Simulation summary

Q: What does r2SCAN+rVV10 give for Ba$_2$OS in R$\bar{3}$m, rhombohedral?
A: The density is 5.11 g/cm^3, the E$_{hull}$ (compound itself excluded from the hull) is 85 meV per atom and the atomization energy per atom is 5.15 eV/atom.

Q: What does DFT-r2SCAN give for an Y$_3$Ta$_3$NiOsIr$_4$Sb$_6$(100) slab in Pmm2, orthorhombic (no spin) (remark: may be polar)?
A: The surface energy σ is 1.65 J/m^2.

Q: What does DFT-HSE06 give for ordered Mg$_{0.5}$Hg$_{0.5}$S in P$\bar{4}$m2, tetragonal?
A: The maximum directional lattice thermal conductivity κ$_{lat}$ at T = 300 K (BTE with HSE06 force constants) is 4.15 W m-1 K-1 and the ratio of polycrystalline to single-crystal lattice thermal conductivity for 50 nm grains at 300 K in HSE06 is 63 %.

Task: estimate the DFT-r2SCAN result for Zr$_6$S in F222, orthorhombic (wavelength: 633, thickness: 10).
Answer: ⟨σ$_{abs}$⟩/V over the 400–700 nm band for a small sphere in H₂O 14.2 μm² per μm³, ⟨σ$_{abs}$⟩/V over the 700–1350 nm band for a small sphere in H₂O 4.3 μm² per μm³ and avg. imaginary dielectric constant from band-to-band transitions (800–2500 nm) 51.2

Task: estimate the DFT-r2SCAN result for a MnB$_4$(100) slab in P4$_2$/nmc, tetragonal (remark: perhaps lowered by a distortion).
Answer: surface energy σ 0.92 J/m^2

Q: What does AMSET (r2SCAN's bands fitted to HSE06's, with spin-orbit coupling) give for ordered Ge$_{0.5}$Si$_{0.5}$O$_2$ in P2/c, monoclinic (temperature: 300, bands: hse06, carriers: electrons, doping: 19)?
A: The AMSET thermopower at n = 10¹⁹ cm⁻³ and T = 300 K is -143 uV/K, the AMSET power factor at 300 K and optimal electron doping is 5.5 μW/(cm K²), the maximum n-type power factor along the best axis at 300 K (AMSET) is 5.6 μW/(cm K²), the AMSET peak σS² along the most favourable axis divided by σS² along the least favourable axis at equal n-type doping and 300 K is 1.0 and the ZT at optimal n-type doping (T = 300 K, assumed κ$_L$) is 0.16.

Q: What does DFT-PBEsol give for Sc7Si12 in P6/m?
A: The density is 3.42 g/cm^3 and the electronic density of states at the Fermi level N(E$_F$) is 0.37 per eV per atom.

Experiment gives MgTe (P63mc) a band gap of 3.49 eV (β, wurtzite, direct).
Task: estimate the DD-RSH-CAM with spin-orbit coupling result for wurtzite MgTe in P63mc.
Answer: computed energy band gap 3.79 eV

Task: estimate the DFT-r2SCAN result for the (100) surface of MnGe3O8 in Cmmm.
Answer: surface energy σ 1.21 J/m^2

Task: estimate the r2SCAN+rVV10 result for the (110) surface of CuAu-ordered InAlAs2 in P-4m2.
Answer: surface energy σ 1.06 J/m^2

Task: estimate the r2SCAN with the gap of HSE06, with independent particles result for HfGeO$_4$ in I4$_1$/a, tetragonal.
Answer: film extinction coefficient at 193 nm 0.06 and film RI at 193 nm 2.57

Task: estimate the DFT-r2SCAN result for Cu$_3$Si in P6$_3$/mmc, hexagonal.
Answer: product λ⟨ω²⟩ of EPC constant and mean square phonon frequency in r2SCAN, with any SOC correction 166 meV² and α²F-weighted log-average phonon energy from r2SCAN, including any correction for SOC 19.8 meV

Task: estimate the DFT-r2SCAN result for Pb$_2$GeO$_6$ in P4$_2$/mnm, tetragonal.
Answer: formation energy per atom -1.20 eV/atom

Q: What does HSE06+D3 give for Be$_3$I$_4$Br$_2$ in Pna2$_1$, orthorhombic?
A: The position of the strongest IR peak (HSE06) is 422 cm^-1, the band strength A of the most intense infrared absorption with the HSE06 hybrid functional is 1492 km/mol per formula unit, the ΣI_IR/V (all modes, HSE06) is 10.69 km/mol per Å³, the HSE06 intensity of the strongest IR band as a share of the total IR intensity is 51 % and the highest zone-centre vibrational wavenumber from HSE06, excluding the LO shift is 567 cm^-1.

Task: estimate the DFT-HSE06 result for ZnBe$_3$Se$_4$ in I$\bar{4}$2m, tetragonal.
Answer: computed smallest direct gap 3.54 eV and computed band gap with SOC 3.39 eV

Task: estimate the DFT-r2SCAN result for ordered Ba$_{0.8}$Sr$_{0.2}$O in I4/m, tetragonal.
Answer: V/N 20.5 A^3/atom